DFT results

C6H4N2Se (P21/c), pressure: 1.5 GPa / PET-OMAD-S+D3(BJ) (machine-learned potential) (remark: without LO-TO splitting) / ω_max(Γ) 3115 cm-1
Pd2Sn3Pb (Pn-3m) / PET-OMat-S (machine-learned potential) (remark: without LO-TO splitting) / ω_max(Γ) 142 cm-1
RuCoCuAl (P4mm) / MACE-MPA-0 (machine-learned potential) (remark: without LO-TO splitting) / ω_max(Γ) 292 cm-1
CoZn8 (P-62m) / PET-OMat-S (machine-learned potential) (remark: without LO-TO splitting) / ω_max(Γ) 232 cm-1
MgAu2SiS4 (I-42m) / PET-OMat-S (machine-learned potential) (remark: without LO-TO splitting) / ω_max(Γ) 462 cm-1
InAlWS6 (P-31c) / PET-MAD-S 1.6 (machine-learned potential) (remark: without LO-TO splitting) / ω_max(Γ) 411 cm-1
Zr2AuIn3 (R-3m) / PET-OMat-S (machine-learned potential) (remark: without LO-TO splitting) / ω_max(Γ) 253 cm-1
Au12Zn3Sn (P4/mmm) / PET-OMAD-S (machine-learned potential) (remark: without LO-TO splitting) / ω_max(Γ) 151 cm-1